Calculated properties

Formula  Method  Remark  Result
dissociative electron attachment to gas-phase TaO2I yielding TaO2⁻ + I  PBE0-D3(BJ)//ωB97X-D3(BJ)  not checked against measurements  0 K thermochemical limit for the reaction 1.11 eV
interstitial H in amorphous In-Ga-Zn oxide (In:Ga:Zn = 1:4:1)  r2SCAN  a learned potential made the glass; the activation energy is too high, to judge by measurements  standard deviation across samples of the long-range diffusion barrier starting from the lowest-energy site, charge +1 0.14 eV
Σ55 (756)[11-2] symmetric tilt grain boundary in fcc Ir  RPBE  not checked against measurements  work of separation (W_sep) 3.22 J/m²
the reaction Al(N(CH3)2)F* → AlF* + N(CH3)2* on Al/Ni-terminated NiAl(110)  optB88-vdW//rev-vdW-DF2  this method puts whole depositions too far uphill  ΔE of reaction with adsorbates at infinite separation 0.88 eV